First-principles data

With DFT-r2SCAN, we obtain for MnGa4 in Im-3m, #229 (biaxially strained by +2.4% in the (001) plane) (remark: doubtful) an energy relative to the unstrained structure of 10.75 meV atom⁻¹.